Simulation summary

tetragonal Mg2Pt5B [I4mm, tetragonal]
functional: r2SCAN meta-GGA
remark: metallic, and in good metals electrons carry most of the heat
electron thermal conductivity k_e at room temperature (WF law): 51 W/mK
Pugh's ductility index (B/G): 2.39
longitudinal sound velocity: 4.15 km s⁻¹
transverse speed of sound: 2.15 km s⁻¹
Debye velocity: 2.41 km s⁻¹
θ_D: 286 K
minimum lattice thermal conductivity: 0.75 W/mK

tetragonal ScZrAu2 [P4/mmm, tetragonal]
functional: r2SCAN meta-GGA
Sc 3d partial density of states at the Fermi level per eV per Sc atom: 1.11
Zr 4d partial density of states at the Fermi level per eV per Zr atom: 1.62
Au 5d partial density of states at the Fermi level per eV per Au atom: 0.14

tetragonal RaBe2P2 [I4/mmm, tetragonal]
functional: r2SCAN meta-GGA
electron band mass: 0.49 m_0

tetragonal Cs4AuICl2 [I4/mmm, tetragonal]
functional: HSE06 hybrid DFT
calculated smallest direct band-gap energy E_g,dir: 3.91 eV
bandgap calculated with spin–orbit coupling (SOC): 3.68 eV
calculated spin-orbit-corrected direct band-gap energy: 3.68 eV

monoclinic Na2In2S3 [C2/m, monoclinic]
functional: r2SCAN shifted to the HSE06 gap
static refractive index n(0): 2.28
electronic part of the relative permittivity (ε_el): 5.18
refractive index n (λ = 589 nm): 2.45
Δn(λ → ∞): 0.032
optical anisotropy Δn (589 nm): 0.135
direct optical absorption onset E_onset at 1 μm⁻¹: 2.39 eV

tetragonal Sc5Ru4Pt [P4/mmm, tetragonal]
functional: r2SCAN meta-GGA
g(E_F): 0.50 per eV per atom

tetragonal ScZn12 [I4/mmm, tetragonal]
functional: r2SCAN meta-GGA
volume-normalized absorption cross section of a small nanosphere in water (400–700 nm): 7.9 μm²/μm³
volume-normalized absorption cross section of a small nanosphere in water (700–1350 nm): 4.1 μm²/μm³

monoclinic La2NiAg [P21/m, monoclinic]
functional: r2SCAN meta-GGA
bare Drude plasma energy: 3.38 eV
minimum Drude plasma frequency over polarization directions: 2.71 eV
lowest-energy plasmon: 11.11 eV
quasi-static Q_LSPR (−ε_1/ε_2) at 633 nm: 0.28
opaque-surface solar absorptance α_sol: 39 %
visible light transmittance of a 10 nm film: 28 %